* a-InGaZnO4 model prepared by cooling at 3 K/ps, Zn atom (bonded to 4 O; 3.31 Å from the defect) at an O vacancy (charge +2; the missing O was bonded to 2 In and 1 Ga; nearest metals In at 2.5 Å, In at 2.6 Å, Ga at 2.6 Å, Ga at 3.2 Å and Zn at 3.2 Å): LAK on r2SCAN geometries (remark: such values missed their lab check; a learned potential made the glass) quadrupole coupling C_Q of ⁶⁷Zn -22.6 MHz